Relaxed structures from a DFT study of HF adsorbed on Rh(111) precovered with 9.9 F per nm²

They can include metastable forms and reference structures, such as a clean host or a free molecule. Learned potentials proposed many of the starting structures, and made any amorphous part.

A slab (F11HRh64), relaxed in rev-vdW-DF2 with the first 32 atoms held:
76
Lattice="10.7803 0 0 -5.3901 9.336 0 0 0 22.5" pbc="T T F"
Rh 0 1.556 6
Rh 2.695 1.556 6
Rh 5.39 1.556 6
Rh 8.085 1.556 6
Rh -1.347 3.89 6
Rh 1.347 3.89 6
Rh 4.043 3.89 6
Rh 6.738 3.89 6
Rh -2.695 6.224 6
Rh 0 6.224 6
Rh 2.695 6.224 6
Rh 5.39 6.224 6
Rh -4.043 8.558 6
Rh -1.348 8.558 6
Rh 1.348 8.558 6
Rh 4.043 8.558 6
Rh 1.347 0.778 8.2
Rh 4.043 0.778 8.2
Rh 6.738 0.778 8.2
Rh 9.433 0.778 8.2
Rh 0 3.112 8.2
Rh 2.695 3.112 8.2
Rh 5.39 3.112 8.2
Rh 8.085 3.112 8.2
Rh -1.347 5.446 8.2
Rh 1.347 5.446 8.2
Rh 4.043 5.446 8.2
Rh 6.738 5.446 8.2
Rh -2.695 7.78 8.2
Rh 0 7.78 8.2
Rh 2.695 7.78 8.2
Rh 5.39 7.78 8.2
Rh 10.768 0.001 10.34
Rh 1.34 2.342 10.343
Rh 2.67 0.012 10.414
Rh -1.345 2.33 10.392
Rh 4.038 2.319 10.383
Rh 6.742 2.315 10.392
Rh -2.673 4.663 10.389
Rh -0.004 4.674 10.422
Rh 2.689 4.664 10.388
Rh 5.404 4.66 10.433
Rh -4.032 7.007 10.37
Rh -1.341 7.01 10.373
Rh 1.356 6.994 10.356
Rh 4.041 7.005 10.385
Rh -0.017 9.33 10.39
Rh 2.674 9.33 10.395
Rh 5.392 1.546 12.545
Rh 0.006 1.552 12.482
Rh 2.718 1.566 12.538
Rh 1.339 3.93 12.545
Rh 4.089 3.901 12.532
Rh 6.737 3.894 12.528
Rh -2.682 6.225 12.537
Rh 2.743 6.205 12.524
Rh 5.409 6.203 12.534
Rh 0.028 6.258 12.532
Rh -4.055 8.517 12.524
Rh 1.331 8.524 12.538
Rh -1.381 8.58 12.539
Rh 4 8.558 12.524
Rh 8.055 1.499 12.554
Rh -1.331 3.945 12.588
F 1.194 0.899 14.085
F 2.979 3.138 14.115
F 7.945 3.348 14.126
F 8.884 0.415 14.19
F 0.041 3.806 14.205
F 0.571 7.446 14.171
F 5.687 7.457 14.155
F 2.91 6.13 14.425
F 5.474 1.51 14.451
F -2.507 6.332 14.572
F -1.81 8.531 14.629
H -2.133 7.507 14.758

A slab (F11HRh64), relaxed in rev-vdW-DF2 with the first 32 atoms held:
76
Lattice="10.7803 0 0 -5.3901 9.336 0 0 0 22.5" pbc="T T F"
Rh 0 1.556 6
Rh 2.695 1.556 6
Rh 5.39 1.556 6
Rh 8.085 1.556 6
Rh -1.347 3.89 6
Rh 1.347 3.89 6
Rh 4.043 3.89 6
Rh 6.738 3.89 6
Rh -2.695 6.224 6
Rh 0 6.224 6
Rh 2.695 6.224 6
Rh 5.39 6.224 6
Rh -4.043 8.558 6
Rh -1.348 8.558 6
Rh 1.348 8.558 6
Rh 4.043 8.558 6
Rh 1.347 0.778 8.2
Rh 4.043 0.778 8.2
Rh 6.738 0.778 8.2
Rh 9.433 0.778 8.2
Rh 0 3.112 8.2
Rh 2.695 3.112 8.2
Rh 5.39 3.112 8.2
Rh 8.085 3.112 8.2
Rh -1.347 5.446 8.2
Rh 1.347 5.446 8.2
Rh 4.043 5.446 8.2
Rh 6.738 5.446 8.2
Rh -2.695 7.78 8.2
Rh 0 7.78 8.2
Rh 2.695 7.78 8.2
Rh 5.39 7.78 8.2
Rh 10.768 0.001 10.34
Rh 1.341 2.342 10.344
Rh 2.67 0.013 10.417
Rh -1.345 2.331 10.391
Rh 4.039 2.319 10.383
Rh 6.743 2.315 10.392
Rh -2.674 4.665 10.389
Rh -0.006 4.677 10.417
Rh 2.69 4.664 10.388
Rh 5.403 4.661 10.433
Rh -4.033 7.009 10.371
Rh -1.343 7.012 10.373
Rh 1.356 6.995 10.356
Rh 4.041 7.006 10.386
Rh -0.017 9.33 10.39
Rh 2.674 9.331 10.395
Rh 5.394 1.545 12.543
Rh 0.006 1.553 12.481
Rh 2.721 1.571 12.543
Rh 1.336 3.929 12.536
Rh 4.085 3.9 12.533
Rh 6.738 3.894 12.528
Rh -2.683 6.226 12.538
Rh 2.742 6.203 12.525
Rh 5.407 6.201 12.535
Rh 0.027 6.257 12.531
Rh -4.056 8.518 12.525
Rh 1.331 8.523 12.538
Rh -1.381 8.58 12.54
Rh 3.999 8.558 12.524
Rh 8.055 1.5 12.554
Rh -1.329 3.947 12.588
F 1.192 0.893 14.085
F 3.024 3.104 14.127
F 7.946 3.347 14.125
F 8.885 0.416 14.189
F 0.055 3.798 14.202
F 0.57 7.443 14.171
F 5.68 7.458 14.153
F 5.49 1.498 14.448
F 2.908 6.123 14.425
F -2.51 6.328 14.571
F -1.809 8.529 14.632
H -2.132 7.51 14.762

A slab (F11HRh64), relaxed in rev-vdW-DF2 with the first 32 atoms held:
76
Lattice="10.7803 0 0 -5.3901 9.336 0 0 0 22.5" pbc="T T F"
Rh 0 1.556 6
Rh 2.695 1.556 6
Rh 5.39 1.556 6
Rh 8.085 1.556 6
Rh -1.347 3.89 6
Rh 1.347 3.89 6
Rh 4.043 3.89 6
Rh 6.738 3.89 6
Rh -2.695 6.224 6
Rh 0 6.224 6
Rh 2.695 6.224 6
Rh 5.39 6.224 6
Rh -4.043 8.558 6
Rh -1.348 8.558 6
Rh 1.348 8.558 6
Rh 4.043 8.558 6
Rh 1.347 0.778 8.2
Rh 4.043 0.778 8.2
Rh 6.738 0.778 8.2
Rh 9.433 0.778 8.2
Rh 0 3.112 8.2
Rh 2.695 3.112 8.2
Rh 5.39 3.112 8.2
Rh 8.085 3.112 8.2
Rh -1.347 5.446 8.2
Rh 1.347 5.446 8.2
Rh 4.043 5.446 8.2
Rh 6.738 5.446 8.2
Rh -2.695 7.78 8.2
Rh 0 7.78 8.2
Rh 2.695 7.78 8.2
Rh 5.39 7.78 8.2
Rh 9.427 2.337 10.34
Rh 1.349 7.003 10.349
Rh 5.387 9.332 10.346
Rh 2.707 0.006 10.396
Rh 5.395 0.008 10.352
Rh 8.087 0.001 10.445
Rh 1.328 2.325 10.393
Rh 4.022 2.325 10.393
Rh 6.74 2.325 10.382
Rh -2.692 4.67 10.397
Rh -0.005 4.67 10.424
Rh 2.678 4.654 10.399
Rh 5.381 4.667 10.431
Rh -4.039 7.011 10.387
Rh -1.353 7.002 10.352
Rh 4.028 7.012 10.383
Rh -0.02 1.545 12.485
Rh 8.047 1.55 12.537
Rh 5.393 1.555 12.542
Rh 4.059 3.915 12.531
Rh 6.704 3.931 12.526
Rh -2.701 6.236 12.537
Rh -0.006 6.248 12.512
Rh 2.681 6.229 12.522
Rh 5.39 6.223 12.536
Rh -4.003 8.558 12.514
Rh -1.335 8.563 12.502
Rh 1.341 8.572 12.535
Rh 2.711 1.499 12.571
Rh -1.338 3.938 12.563
Rh 1.313 3.929 12.57
Rh 4.022 8.509 12.568
F 9.585 0.846 14.099
F 2.739 3.142 14.072
F 7.95 3.127 14.079
F 0 7.841 14.082
F 1.916 0.33 14.204
F -0.01 3.896 14.214
F 5.073 7.436 14.163
F 2.465 6.211 14.422
F -2.618 6.298 14.444
F 5.357 1.588 14.537
F 5.316 3.985 14.791
H 5.332 2.991 14.884

A slab (F11HRh64), relaxed in rev-vdW-DF2 with the first 32 atoms held:
76
Lattice="10.7803 0 0 -5.3901 9.336 0 0 0 22.5" pbc="T T F"
Rh 0 1.556 6
Rh 2.695 1.556 6
Rh 5.39 1.556 6
Rh 8.085 1.556 6
Rh -1.347 3.89 6
Rh 1.347 3.89 6
Rh 4.043 3.89 6
Rh 6.738 3.89 6
Rh -2.695 6.224 6
Rh 0 6.224 6
Rh 2.695 6.224 6
Rh 5.39 6.224 6
Rh -4.043 8.558 6
Rh -1.348 8.558 6
Rh 1.348 8.558 6
Rh 4.043 8.558 6
Rh 1.347 0.778 8.2
Rh 4.043 0.778 8.2
Rh 6.738 0.778 8.2
Rh 9.433 0.778 8.2
Rh 0 3.112 8.2
Rh 2.695 3.112 8.2
Rh 5.39 3.112 8.2
Rh 8.085 3.112 8.2
Rh -1.347 5.446 8.2
Rh 1.347 5.446 8.2
Rh 4.043 5.446 8.2
Rh 6.738 5.446 8.2
Rh -2.695 7.78 8.2
Rh 0 7.78 8.2
Rh 2.695 7.78 8.2
Rh 5.39 7.78 8.2
Rh 10.764 0.003 10.336
Rh 1.338 2.343 10.34
Rh 2.67 0.013 10.408
Rh 4.036 2.325 10.401
Rh 6.744 2.318 10.409
Rh 9.435 2.328 10.39
Rh 2.7 4.643 10.428
Rh -2.682 4.651 10.411
Rh 0.02 4.682 10.404
Rh 5.381 4.674 10.397
Rh -4.03 7.007 10.362
Rh -1.341 7 10.37
Rh 1.36 6.99 10.356
Rh 4.04 7.016 10.383
Rh -0.014 9.333 10.382
Rh 2.676 9.316 10.387
Rh 2.699 1.547 12.53
Rh 5.4 1.522 12.532
Rh -0.006 1.554 12.48
Rh -1.361 3.902 12.549
Rh 6.788 3.88 12.547
Rh -2.674 6.206 12.536
Rh 2.729 6.218 12.522
Rh 5.413 6.234 12.499
Rh 0.022 6.253 12.529
Rh -4.047 8.522 12.508
Rh 1.327 8.527 12.533
Rh -1.381 8.574 12.531
Rh 3.985 8.576 12.545
Rh 8.077 1.533 12.555
Rh 1.298 3.938 12.589
Rh 4.137 3.94 12.586
F 1.174 0.908 14.085
F 2.75 3.159 14.055
F 5.593 7.561 14.116
F 8.793 0.525 14.208
F -0.172 3.807 14.217
F 5.628 4.132 14.207
F 0.544 7.442 14.172
F 5.41 1.383 14.432
F 2.927 6.142 14.419
F -2.576 6.316 14.565
F -1.846 8.518 14.638
H -2.175 7.518 14.766

A slab (F11HRh64), relaxed in rev-vdW-DF2 with the first 32 atoms held:
76
Lattice="10.7803 0 0 -5.3901 9.336 0 0 0 22.5" pbc="T T F"
Rh 0 1.556 6
Rh 2.695 1.556 6
Rh 5.39 1.556 6
Rh 8.085 1.556 6
Rh -1.347 3.89 6
Rh 1.347 3.89 6
Rh 4.043 3.89 6
Rh 6.738 3.89 6
Rh -2.695 6.224 6
Rh 0 6.224 6
Rh 2.695 6.224 6
Rh 5.39 6.224 6
Rh -4.043 8.558 6
Rh -1.348 8.558 6
Rh 1.348 8.558 6
Rh 4.043 8.558 6
Rh 1.347 0.778 8.2
Rh 4.043 0.778 8.2
Rh 6.738 0.778 8.2
Rh 9.433 0.778 8.2
Rh 0 3.112 8.2
Rh 2.695 3.112 8.2
Rh 5.39 3.112 8.2
Rh 8.085 3.112 8.2
Rh -1.347 5.446 8.2
Rh 1.347 5.446 8.2
Rh 4.043 5.446 8.2
Rh 6.738 5.446 8.2
Rh -2.695 7.78 8.2
Rh 0 7.78 8.2
Rh 2.695 7.78 8.2
Rh 5.39 7.78 8.2
Rh -0.006 4.678 10.345
Rh 5.391 4.667 10.338
Rh 4.033 6.999 10.341
Rh 5.373 0.004 10.412
Rh 1.355 2.329 10.35
Rh 6.739 2.338 10.398
Rh 9.423 2.323 10.351
Rh 4.036 2.358 10.394
Rh -2.678 4.678 10.381
Rh 2.668 4.678 10.402
Rh -1.379 6.999 10.407
Rh 1.328 7.002 10.37
Rh 6.718 6.994 10.396
Rh -2.705 9.317 10.431
Rh 2.684 9.321 10.421
Rh 5.382 9.331 10.436
Rh 0.009 1.572 12.511
Rh 2.704 1.593 12.542
Rh 8.081 1.569 12.535
Rh -1.333 3.879 12.494
Rh 1.359 3.895 12.524
Rh 4.043 3.917 12.519
Rh 6.763 3.882 12.513
Rh 0.001 6.185 12.518
Rh 2.657 6.205 12.503
Rh 5.369 6.187 12.504
Rh 5.391 1.632 12.552
Rh -2.692 6.145 12.584
Rh -4.073 8.605 12.58
Rh -1.31 8.607 12.566
Rh 1.314 8.594 12.551
Rh 4.045 8.587 12.571
F 0.075 3.036 14.08
F 2.73 7.593 14.088
F -2.709 7.78 14.064
F 7.373 4.904 14.205
F 4.474 5.129 14.164
F 5.391 8.536 14.218
F 0.016 8.637 14.195
F 8.158 1.611 14.442
F -0.087 5.897 14.407
F 2.825 1.628 14.578
F 5.128 1.934 14.667
H 4.084 1.788 14.783
